Computed values

At the r²SCAN+rVV10 level, the reaction Et* + H* → C2H6 (ligand's removal by adsorbed hydrogen; following C2H6 → Et* + H*) on adsorbate-free W(110) (1.13 nm² slab cell) (remark: not checked against measurements) shows a ΔE‡ of 1.66 eV and a reverse activation energy from the adsorbed products of 0.62 eV.
At the r²SCAN+rVV10 level, rutile TiO2 with 1 Y for Ti and 1 Sb for Ti in 16 formula units (lowest arrangement found, stress-free, space group Cm, the ideal rutile cell's axes a ≤ b) (remark: not checked against measurements; the rutile cell can't hold a distortion that may lower it; functionals disagree on how polar it is; the cell is polar, so this may be a frozen ferroelectric's response; undoped rutile TiO2 comes out much too soft; includes local shifts around the defects) shows a P_ion (formal charges) of 7.4 μC cm⁻².
At the PBEsol level, Sc on In's site next to a vacancy of In in bixbyite In2O3 (space group Ia-3) (in the lowest form on its migration path) (remark: a rival form or path lies close; not checked against measurements) shows a ΔV_rel (q = -3, EF = EV) of 4.8 Å³ and a relaxation volume at charge -3, Fermi level at the bottom of the conduction band of -11.1 Å³.
At the r²SCAN+rVV10 level, a B interstitial defect in galena (PbS) shows a QTAIM charge of the B atom with the defect in the +3 charge state of 1.41 e and a QTAIM charge of the B atom with the defect in the +1 charge state of 1.23 e.
At the DD-PBE0 on HSE06 geometries level, a complex of Al-site Li and Al-site Ti in AlN (charge -2, spin 1/2, about Cs symmetry, nucleus: N with 2 Al at 1.82 Å, 1 Ti at 1.86 Å and 1 Li at 2.08 Å, 1.86 Å from the atom with the most spin) shows an isotropic ¹⁴N hfcc of -4.12 MHz, an axial part b of the ¹⁴N hyperfine interaction (A∥ = a_iso + 2b) of -0.56 MHz, a ¹⁴N nuclear quadrupole coupling constant of -0.89 MHz and a Voronoi spin population of the atom of -0.018 electrons.
According to RPBE, cluster of 6 Mn atoms on Ta(110) (non-reacted adsorption configuration) (remark: the same calculation in r2SCAN+rVV10 missed its lab check; its magnetic state differs between methods) has a flat-lying to heaped or upright conversion energy of 1.00 eV.
According to r2SCAN, a complex of O-site C and Zr-site Ga in monoclinic ZrO₂ (space group No. 14) (charge +3, at a 3-fold site of O, C1 symmetry, local vibrational mode: the 2nd highest of 3) (remark: its lab check passed, but had no case like this) has a ¹²C→¹³C isotope shift of the harmonic frequency for the defect's C atom of -31.7 cm-1.
According to r²SCAN + one-dimensional multiphonon theory with HSE06 coupling, Ti-site Rh in rutile (TiO₂) (net spin moment: 3 μB for charge +2, 2 μB for charge +1) (remark: depends on the cell's size; other routes probably dominate; such values missed their lab check badly, and real capture can be far faster) has a direct multiphonon electron capture cross-section at room temperature, charge state +2 of 1.2e-23 cm².
At the r2SCAN level, an O atom (bonded to 2 In and 1 Ga at 1.99 to 2.14 Å) in amorphous ternary oxide containing indium and gallium in a mole ratio of 1 to 2 (quenched sample no. 3, free of defects) (remark: such values missed their lab check; a learned potential made the glass) shows a C_Q(¹⁷O) of 6.01 MHz and an EFG asymmetry parameter η of 0.72.
According to r2SCAN, a Ga atom (bonded to 4 O; 3.68 Å from the defect) at an O vacancy (charge +2; the missing O was bonded to 2 Ga and 1 Zn; nearest metals Ga at 1.9 Å, Ga at 2.1 Å, Zn at 2.5 Å, Ga at 3.4 Å and Ga at 3.5 Å) in amorphous ternary oxide containing gallium and zinc in a mole ratio of 2 to 1 (remark: such values missed their lab check; a learned potential made the glass) has a ⁷¹Ga quadrupolar coupling constant C_Q of 21.9 MHz and an EFG asymmetry parameter η of 0.63.
At the PBEsol on HSE06 geometries level, a Si dangling bond (backed by two Si and one O) (charge +1; 1.0 Å into the Si from the Si/SiO2 interface at the channel's lower face; nearest its centre are Si at 0.0 Å, O at 1.6 Å and Si at 2.3 Å) in a stack of Hf₀.₅Zr₀.₅O₂ on Si(001) with an interfacial SiO₂ layer (remark: atoms' shifts narrowly missed their lab check; one small model of the interface) shows a change in Si 2p binding energy on introducing the defect (initial-state model, single atom, lower in value of 2 kinds of site 4.2 Å from the defect centre) of 0.25 eV, a defect-induced ΔEB(Si 2p) (initial state, one atom 4.2 Å from the defect center, higher of 2 distinct values there) of 0.34 eV and a defect-induced O 1s core-level binding-energy shift without final-state effects, for an individual atom 4.5 Å from the defect centre of 0.25 eV.
At the r²SCAN+rVV10 level, the band of the skeletal bend at C bonded to three C and Ru (the higher in wavenumber of 2 such; 2 modes per cell) at the reacting site after the step Ru(EtCp)2 → C14H17Ru* + H* (Ru(EtCp)2 dissociates at a C-H bond of an ethyl's CH3) on adsorbate-free Ir(111) (lateral cell size 1.0 nm²) (remark: such values missed their lab check in r2SCAN+rVV10; the product may have lower forms) shows an ω_harm (lowest mode of the band) of 655 cm-1 and a harmonic wavenumber of the highest mode in the band of 689 cm-1.
At the r²SCAN+rVV10 level, tetragonal (P42/nmc) HfO₂ doped with Mg on 3.12% of the cation sites, with compensating vacancies on 1.56% and uncompensated vacancies on 3.12% of the O sites (relaxed lattice parameters and positions (zero stress), one Hf₃₁MgO₆₁ SQS, no configurational averaging) (remark: the tetragonal cell is distorted, and is tetragonal only on average; the atoms moved further after the cell was relaxed, which leaves some stress) shows a density (ρ) of 10.343 g cm⁻³.
According to HSE06, La-site Zn in A-La₂O₃ (charge 0, spin 1/2, about Cs symmetry, nucleus: La with 7 O at 2.34 to 2.79 Å, 2.75 Å from the atom with the most spin, mean of 2 alike) (remark: a lower, rearranged state exists; the isotropic part lacks core polarization) has a ¹³⁹La A-tensor principal component (smallest in magnitude) of -12.8 MHz, an intermediate-magnitude principal value of the HFC tensor A(¹³⁹La) of -14.2 MHz and a largest-magnitude principal value of the ¹³⁹La hyperfine tensor of -16.7 MHz.
According to HSE06 on r²SCAN geometries, an extra Sn atom in silicon-rich hydrogenated amorphous silicon nitride (SiN:H) with 13% H (charge 0, mean over cells) (remark: not checked against measurements; the glass is a bond-switching model; a lower path may be missing) has a ΔE‡ for 10 Å migration from the lowest-energy site of 4.64 eV.
According to HSE06 ΔSCF on r²SCAN geometries, the O atom (of those within 4 Å) whose 1s level changes most at an O vacancy holding one H (charge -1; with two electrons trapped on metals) in amorphous ternary oxide containing indium and zinc in a mole ratio of 1 to 3 (remark: not checked against measurements; a learned potential made the glass; without the cell's charged background, about 0.2 eV higher per unit of positive charge; most sites may ionize in a larger cell; some sites aren't minima in HSE06; some sites include a lasting rearrangement of the glass; most sites are probably less stable than at charge +1) has a mean O 1s core-level binding-energy shift over 27 sites (relative to the O mean in the defect-free film) of -0.56 eV, an O 1s core-level binding energy shift relative to the O average in the defect-free film (minimum over 27 sites) of -1.73 eV, an Eb(O 1s, highest of 27 sites) − Eb(O 1s, defect-free film mean) of 0.81 eV, a relative O 1s binding energy (O mean in the defect-free film set to zero), mean across the 3 sites with 2 In + 2 Zn coordination of -0.42 eV, a relative O 1s binding energy (O mean in the defect-free film set to zero), mean across the 6 sites with 1 In + 2 Zn coordination of -1.15 eV and a relative O 1s binding energy (O mean in the defect-free film set to zero), mean across the 3 sites with 1 In + 3 Zn coordination of 0.03 eV.
According to r2SCAN, a complex of Zr-site La and Hf-site Y in ordered Hf₀.₅Zr₀.₅O₂ (space group No. 7) (polar orthorhombic phase, Hf and Zr in alternate (001) planes, charge 0, atom: Y with 7 O at 2.20 to 2.34 Å, part of the defect) has a QTAIM atomic charge of Y in the ground state of 2.23 e.
According to r²SCAN+rVV10, the etch step *Ru + *OH + HF(g) → *Ru-F + H2O(g) (HF turning OH into H2O; once the site has reacted with 1 HF) on adsorbate-free RuO₂(110) (lateral cell area of 1.18 nm²) (remark: not checked against measurements; a better way to the gas may need less; no saddle was found; r2SCAN+rVV10's magnetism here may be an artefact; the barrier from the intact adsorbed state is unknown) has an effective barrier including desorption, defined as the largest rise from any state to a later state of 2.41 eV.
At the PBE0-D3(BJ)/SMD//B3LYP-D4 with no outer waters level, the aqueous conversion of [VF5(H2O)]⁻ (octahedral, doublet) to [VF5]⁻ (trigonal bipyramidal, doublet) (stoichiometry completed with H₂O(l)) (remark: not checked against measurements) shows a standard Gibbs energy change (ΔG°, 25 °C) of 7.9 kJ/mol.
At the PBEsol on HSE06 geometries level, a complex of O-site F and Al-site Mg in corundum (Al₂O₃) (charge +1, spin 1/2, about C1 symmetry, nucleus: Al with 6 O at 1.83 to 1.98 Å, 1.88 Å from the atom with the most spin) (remark: HSE06, which gave the structure, may spread the hole too far; the isotropic part lacks core polarization) shows an a_iso(²⁷Al) of -14.1 MHz and a b(²⁷Al) = (A∥ − A_iso)/2 of 0.33 MHz.
At the B3LYP-D4/C-PCM level, the third transition state in the aqueous cleavage of the Si-N bond of SiF3-N(SiH3)2 (a cluster model of silicon nitride) by OH⁻ (6 further explicit waters, etchant at 1 mol/L, associative path; at this point: 3 H transfers) shows a Si–N(leaving group) distance of 1.921 angstrom and an imaginary frequency magnitude of 576 cm-1.
According to HSE06 (partly with r²SCAN force constants) + T-matrix and Boltzmann transport, Ge-site S in zinc-blende Ge₀.₅Si₀.₅ (modeled as ordered, uncharged defects at 1E20/cm³) (remark: the same calculation in r2SCAN missed its lab check; rough, as its electronic state depends on the k-points; the real, disordered material conducts heat much less well; rough, as a distortion around the defect is nearly unstable; the force constants are rough) has a κL (300 K, defect mass perturbation only) of 99.6 W m-1 K-1 and a lattice thermal conductivity κL at room temperature including only the force-constant perturbation of the defect of 23.2 W m-1 K-1.
According to r²SCAN+rVV10, a single Ni atom adsorbed on Fe(100) (remark: this method missed its lab check on metal adatoms) has an energy of adsorption from the free atom (negative for stable adsorption) of -4.436 eV.
At the r²SCAN+rVV10//rev-vdW-DF2 level, CH₃CH(CH₃)NCHCHNC(CH₃)CH₃* dissociation to CH₃CH(CH₃)NCHCNC(CH₃)CH₃* + H* at the (111) surface of nickel (remark: not checked against measurements) shows an energy change of the surface reaction, each species adsorbed on its own of -0.22 eV.